PET-MAD-S 1.6 (machine-learned potential) predicts that monoclinic Ca2AgBiS4 (P2/m) has a bulk modulus B of 62 GPa.